First-principles data

K2SrVB5O12 (P21) by DFT (r2SCAN) -> energy of formation -2.70 eV per atom
ThRb2F6 (P-62m, no. 189) by DFT (r2SCAN) -> field gradient Vzz (Rb) 5.23 ×10²¹ V/m², field gradient's asymmetry (Rb) 0.00, quadrupole coupling size (Rb) 16.9 MHz, highest NQR line (Rb) 8.45 MHz, field gradient Vzz (Th) -6.83 ×10²¹ V/m², field gradient's asymmetry (Th) 0.00
intermetallic LiScPdIn (F$\bar{4}$3m) by DFT (r2SCAN) -> energy of formation -0.68 eV per atom
CuC$_5$NH$_3$I$_4$ (P$\bar{1}$) by r2SCAN+rVV10 -> electron mass (at 16° from c) 0.54 m_e, electron mass (at 17° from the normal to the bc plane) 6.8 m_e, electron mass (normal to the ac plane) 43 m_e
sodium palladium indium oxide Na$_2$PdIn$_2$O$_6$ (C2/m) by DFT (r2SCAN) -> hole mass (along b) 2.2 m_e, hole mass (at 7° from a) 3.4 m_e, hole mass (at 7° from the normal to the ab plane) 12 m_e
intermetallic YRh$_2$Cu$_3$ (P6/mmm) by DFT (r2SCAN) -> nearest neighbours (Cu–Cu) 2.49 Å, nearest neighbours (Rh–Cu) 2.58 Å, nearest neighbours (Y–Rh) 2.88 Å
Rb6NiSi2O8 (P-1) by r2SCAN+U -> nearest neighbours (Si–O) 1.62 Å, nearest neighbours (Ni–O) 1.90 Å, nearest neighbours (Rb–O) 2.74 Å
AgCuIn2S4 (I-4) by DFT (r2SCAN) -> shear modulus 20.3 GPa, Young's modulus 55.2 GPa, Poisson ratio 0.36, density 4.81 g/cm³, hydrostatic bulk modulus 66.4 GPa, universal anisotropy index 1.0
barium silver antimonide BaAg$_4$Sb$_2$ (P4$_2$/mnm) by DFT (r2SCAN) -> unscreened plasma energy of free electrons 2.80 eV, least unscreened plasma energy over polarisations 2.36 eV, lowest plasmon 11.23 eV, sunlight absorbed by an opaque piece 52 %, daylight through a 10 nm film 24 %, width of hyperbolic range 0.00 eV
tungsten telluride (P$\bar{6}$m2) by r2SCAN+rVV10 -> bulk modulus 38 GPa
francium zirconium telluride Fr$_2$ZrTe$_3$ (Cmcm) by r2SCAN+rVV10 -> field gradient Vzz (Fr) 12.7 ×10²¹ V/m², field gradient's asymmetry (Fr) 0.71, field gradient Vzz (Zr) -3.46 ×10²¹ V/m², field gradient's asymmetry (Zr) 0.85, quadrupole coupling size (Zr) 14.7 MHz, highest NQR line (Zr) 3.99 MHz
Nb3AuGa2 (Cmmm) by DFT (r2SCAN) -> field gradient Vzz (Ga) -8.86 ×10²¹ V/m², field gradient's asymmetry (Ga) 0.13, quadrupole coupling size (Ga) 36.7 MHz, highest NQR line (Ga) 18.4 MHz